Calculations on an O atom (bonded to 3 In; 3.21 Å from the defect) at an O vacancy holding one H (charge +1; as H on metal; the missing O was bonded to 2 In and 1 Ga; nearest metals Ga at 2.0 Å, In at 2.4 Å, In at 2.7 Å, In at 3.1 Å and In at 3.3 Å) in amorphous phase of In-Ga-Zn-O with 10:1:1 cation stoichiometry with LAK on r2SCAN geometries (remark: such values missed their lab check; a learned potential made the glass) yield a C_Q (e²qQ/h) of ¹⁷O of 3.42 MHz.

With transition-state theory on HSE06-D3(BJ)//r2SCAN+rVV10, we obtain for the reaction O-H* + SiPh(OMe)3 → O-SiPh(OMe)2* + MeOH (first ligand exchange) on hydroxylated α-Al2O3(0001), with 15.3 bridging OH per nm² (1.37 nm² cell) (remark: r2SCAN+rVV10 missed its lab check on barriers; a higher saddle may lie on the way) a log k (base 10, s⁻¹) referenced to the adsorbed state, T = 100 °C of -4.4, a log k (base 10, s⁻¹) referenced to the adsorbed state, T = 200 °C of -0.9, a log k (base 10, s⁻¹) referenced to the adsorbed state, T = 300 °C of 1.4 and a log k (base 10, s⁻¹) referenced to the adsorbed state, T = 400 °C of 3.0.

With PBE0-D3(BJ) on r2SCAN+rVV10 geometries, we obtain for the reaction Si-O + HF → Si-F + H-O of one molecule with one Si-O bond in MgSiO3 in the amorphous state (at one 1.64 Å bond chosen for a low-energy saddle point, where the Si under attack has 4 O neighbours and the leaving O has 1 Si and 2 Mg, its other bonds lying at 125° and 141° to this one) (remark: a learned potential made the glass; the molecule splits at another bond first) a calculated HOMO–LUMO gap of the product cell at Γ of 6.69 eV.

Calculations on one Ne atom in Si2N2O in the amorphous state (lowest-energy site in one cell, centered 2.45 Å from the nearest atom of the pristine glass, shortest contact Ne–O 2.51 Å) with PBE0-D3(BJ) on r2SCAN+rVV10 geometries (remark: not checked against measurements; a learned potential made the glass) yield an incorporation energy relative to the isolated gas species (negative if bound) of 0.20 eV.